Calculated properties

With r2SCAN and r2SCAN+rVV10, we obtain for C₅H₁₂CdCl₃N (space group Cc, monoclinic) an electronic permittivity of 2.79, an ionic permittivity of 1.88, a refractive index of 1.67, a birefringence of 0.048, a reflectance below the gap of 0.063 and an electronic polarisability of 20.5 Å³ per formula unit. With r2SCAN+rVV10, we obtain for Ba2Cu2ZrSe5 (space group C2/m) a formation energy of -1.53 eV per atom. With DFT (r2SCAN), we obtain for ScTaO₄ (scandium tantalate) (space group Pnc2, orthorhombic) (temperature: 600 K) a lattice thermal conductivity within one 100 nm grain (a) of 3.6 W/(m K), a lattice thermal conductivity within one 100 nm grain (b) of 3.9 W/(m K) and a lattice thermal conductivity within one 100 nm grain (c) of 3.3 W/(m K). With DFT (r2SCAN), we obtain for CuGeAsS (space group R3m) (at 300 K) a frequency below which heat is carried (50%) of 45 cm-1 and a frequency below which heat is carried (90%) of 101 cm-1. Calculations on IrTbSi₃ (space group I4mm, tetragonal) with r2SCAN+SOC (remark: The undoped crystal's own electrons and holes change the coefficient by 10 μV/K or more up to 10²¹ per cm³ at 300 K, up to 10²¹ at 600 K and up to 10²¹ at 900 K, and the second set's often at heavier doping and lower temperature too. Those values hang on the overlap, and on giving electrons and holes the same relaxation time. In the DFT code and without spin-orbit coupling, HSE06 gives these bands no gap) yield a undoped conductivity over relaxation time (a, 300 K) of 340 ×10¹⁸ per Ω m s, a undoped conductivity over relaxation time (a, 600 K) of 340 ×10¹⁸ per Ω m s, a undoped conductivity over relaxation time (a, 900 K) of 350 ×10¹⁸ per Ω m s, a undoped conductivity over relaxation time (c, 300 K) of 330 ×10¹⁸ per Ω m s, a undoped conductivity over relaxation time (c, 600 K) of 330 ×10¹⁸ per Ω m s and a undoped conductivity over relaxation time (c, 900 K) of 330 ×10¹⁸ per Ω m s. Calculations on TlSbF4 (space group P21/c) with DFT (r2SCAN) yield a percent change of axes for 1 percent of volume (a) of 0.06, a percent change of axes for 1 percent of volume (b) of 0.36 and a percent change of axes for 1 percent of volume (c) of 0.50. With r2SCAN+rVV10, we obtain for CoC₆O₂N₆H₈ (space group C2/m, monoclinic) a percent change of axes for 1 percent of volume (a) of 0.71, a percent change of axes for 1 percent of volume (b) of 0.08 and a percent change of axes for 1 percent of volume (c) of 0.32. Calculations on BiGd₆O₁₂ (space group R3̄, rhombohedral) with DFT (r2SCAN) yield a mean phonon frequency of 285 cm-1, a Debye temperature of the mean phonon frequency of 547 K, a widest phonon gap of 29 cm-1, a zero point energy of 53.1 meV/atom and an isochoric specific heat at 298 K of 0.294 J/(g K). With r2SCAN+SOC, we obtain for hole carriers in SrBa₃O₄ (space group Cmmm, orthorhombic) a highest power factor over relaxation time (300 K) of 15 ×10¹⁰ W/(m K² s), a highest power factor over relaxation time (600 K) of 51 ×10¹⁰ W/(m K² s) and a highest power factor over relaxation time (900 K) of 85 ×10¹⁰ W/(m K² s). Calculations on Cr₂F₅ (chromium(II,III) fluoride) (space group C2/c, monoclinic) (temperature: 300 K) with r2SCAN+U yield a median speed (heat carriers along the worst direction) of 1.7 km/s and a median lifetime (heat carriers along the worst direction) of 2.6 ps. With DFT (r2SCAN), we obtain for Sc₅GeS₄ (space group I4/m, tetragonal) an electron phonon coupling lambda of 0.40, a three lowest branches share of lambda of 11 %, a superconducting temperature of 0.44 K, a superconducting temperature anisotropic of 0.54 K, a superconducting temperature by McMillan's formula of 0.50 K and a superconducting temperature by Allen and Dynes formula of 0.51 K. With DFT (r2SCAN), we obtain for WSrON₂ (space group Pca2₁, orthorhombic) a vibrational free energy (50 K) of 66 meV/atom, a vibrational free energy (100 K) of 64 meV/atom, a vibrational free energy (200 K) of 53 meV/atom, a vibrational free energy (298 K) of 34 meV/atom, a vibrational free energy (600 K) of -59 meV/atom and a vibrational free energy (1000 K) of -238 meV/atom.